DFT results

Compound & Case & Theory & Remark & Result \\
\hline
W (110), bare & reaction Ru(EtCp)2 → C14H17Ru* + H* (by C-H scission; Ru(EtCp)2 = bis(ethylcyclopentadienyl)ruthenium) at a full inhibitor layer of butanethiol (bound by BuSH → C4H9* + S* + ½ H2; 2.7 per nm²), supercell area of 1.48 nm² & r2SCAN+rVV10 & not checked against measurements; the inhibitors move aside, over an unknown barrier & reaction energy with the products still adsorbed, referenced to the separated reactants -0.13 eV \\
reaction of HBr with InCl$_{2}$(H$_{2}$O)–AsH$_{2}$ (model compound for InAs) that cleaves the In–As linkage in aqueous solution & reactants plus 3 explicit H2O, preformed etchant complex conc. 1 M, incoming group attaches to the metal first & PBE0-D3(BJ)/SMD//B3LYP-D4 & this method missed its lab check; includes the metal's uptake of water; the metal may hold too few waters & relative Gibbs energy of the post-reaction complex (25 °C, separated reactants as zero) 11.4 kJ/mol \\
gas-phase ion-pair process e⁻ + MoCl(OH) → MoCl⁺ + OH⁻ + e⁻ & - & B2GP-PLYP-D3(BJ)//ωB97X-D3(BJ) & not checked against measurements & thermochemical threshold at 0 K 10.38 eV \\
bare Pt(111) & one impact of a neutral 6.8 eV Xe atom, incident at 30° from the normal, on a line that passes 0.39 Å from Pt at the top and 0.99 Å from Pt 2.3 Å below the top, slab at 0 K, depths below the host's highest atom, negative above it & r2SCAN molecular dynamics & one trajectory, not a mean & distance of the incident particle from the nearest target atom 130.6 fs into the simulation 2.70 Å; distance of the incident particle from the nearest target atom 172.6 fs into the simulation 3.50 Å; distance of the incident particle from the nearest target atom 208.6 fs into the simulation 3.93 Å; distance of the incident particle from the nearest target atom 244.6 fs into the simulation 4.35 Å; distance of the incident particle from the nearest target atom 280.6 fs into the simulation 4.79 Å \\
α-AlF$_{3}$(01$\bar{1}$2) (CN = 5 site) & ligand transfer F* + SiHCl(CH3)2 → Cl* + SiHF(CH3)2, which hands Cl to a top Al atom (originally bonded to 5 F), cell area 1.92 nm² & rev-vdW-DF2//r2SCAN+rVV10 & r2SCAN+rVV10 missed its lab check on barriers & barrier height measured from the adsorbed state 0.61 eV; transition-state energy vs. reactants at infinite separation -0.32 eV; reverse activation energy from the adsorbed products 0.39 eV \\
polar orthorhombic (Pca21) HfO2 with Ca on 3.12% of the cation sites and compensating vacancies on 1.56% of the O sites & (001) film at +2% biaxial strain, one quasi-random Hf31CaO63 cell & r2SCAN+rVV10 & not checked against measurements & calculated electronic band gap (counting any defect levels) 4.0 eV \\
In,Ta-codoped polar orthorhombic ZrO$_{2}$ (Pca2₁) with 6.25% In and 6.25% Ta on the cation sites & 0 GPa, one Zr$_{28}$In$_{2}$Ta$_{2}$O$_{64}$ quasirandom supercell, spatially uniform +P to −P switching, cross-plane oxygen motion through Pbcm & r2SCAN+rVV10 & not checked against measurements & polarization switching barrier 126.8 meV per formula unit; E$_{reversed}$ − E$_{initial}$ (dopants fixed in place) 0.5 meV per formula unit; spontaneous polarization P$_{s}$ (half the switched charge along c) 67.0 μC/cm² \\
the gas-phase reaction Al(N(CH3)2)Br2 → Al(CH3NCH2)Br2 + H & - & ωB97M(2)//PBE0-D3(BJ) & not checked against measurements & reaction enthalpy Δ$_{r}$H at T = 298 K 387.3 kJ/mol \\
bare (111)-oriented rhodium surface & Zn atom (in C2H5Zn; bonded to C, and to 3 Rh of the surface) of reacted ZnEt2 (split into C2H5Zn (on Rh) and C2H5 (on Rh)), surface coverage 1.01 nm⁻² & r2SCAN on r2SCAN+rVV10 geometries & other products may be lower & Bader effective charge of zinc in the ground state 0.57 e; Zn Bader charge (core-hole state, incl. hole charge) 0.91 e; ΔN$_{Bader}$ of the adsorbate (core-hole state minus ground state, overestimates charge transfer) 0.72 \\
substitutional F on the O site in amorphous In-Ga-O (In:Ga = 1:1) & O site with initial bond lengths O–Ga 1.89, 1.92, 2.20 Å and O–In 2.16 Å, Fermi level at the CBM, chemical potentials from ½F$_{2}$ and ½O$_{2}$ & HISS & a learned potential made the glass; not checked against measurements; one site in one model & formation energy of the defect in the +1 charge state -0.60 eV \\
added oxygen atom in amorphous W$_{2}$C & mean over cells, most stable site half filled in equilibrium with ideal triplet O2 gas & DFT (r2SCAN) & not checked against measurements; a learned potential made the glass & log₁₀(P$_{gas}$/1 bar) at T = 25 °C -64.0; log₁₀(P$_{gas}$/1 bar) at T = 100 °C -49.1; log₁₀(P$_{gas}$/1 bar) at T = 400 °C -23.0 \\
N_O in a-Ga$_{2}$O$_{3}$ & at an O site with original Ga–O bond lengths of 1.86, 1.86 and 1.91 Å, E$_{F}$ at the CBM, referenced to ½N$_{2}$ and ½O$_{2}$ & HISS & a learned potential made the glass; not checked against measurements, and a related check on crystals missed; a single hole may be bound too weakly; one site in one model & formation energy of the defect in the 0 charge state 5.08 eV \\
organosilicate glass (SiCOH) with one methyl group to each Si (modelled as Si22C22O33H66) & one H2O molecule, at one cell's bottleneck, centred 1.41 Å from the nearest atom of the undisturbed glass, closest contact H to O 2.10 Å & r2SCAN+rVV10 & the glass is a bond-switching model & length of the jump through the saddle point 4.3 Å; maximum displacement of any glass atom between the initial and final states of the hop 1.8 Å; energy barrier for that single jump from its higher-energy side at coarser settings 0.03 eV; hopping barrier for that one jump from its deeper minimum, using coarser settings 0.42 eV \\
atomic H adsorbed on Ru(0001) precovered with 1.3 (Cp) per nm² & 1.59 nm² cell & RPBE//rev-vdW-DF2 & the same calculation in rev-vdW-DF2 missed its lab check on clean surfaces & formation energy with H$_{2}$(g) as the reference state -0.46 eV \\
gaseous Rh(iPr-amd)⁻ & quartet, anion of: (N,N'-diisopropylacetamidinato)rhodium & ωB97M-V//ωB97X-D3(BJ) & the doublet is spin-contaminated, so the true gap may differ much; a ground state's spin is unsure & electronic energy of the S = 1/2 state relative to the S = 3/2 state -0.05 eV \\
bare α-Al$_{2}$O$_{3}$ (0001) substrate & N atom (bonded to 2 C and Si, and to Al of the surface; one of 2 alike) of intact adsorbed SiMe2(NMe2)2, surface coverage 0.73 nm⁻² & PBEsol ΔSCF on r2SCAN+rVV10 geometries & its lab check passed, but had no case like this; at best metastable, as a reacted form is lower & N 1s core-level binding energy (CLBE, from the surface's pre-adsorption vacuum level, aligned to one measured peak) 405.40 eV \\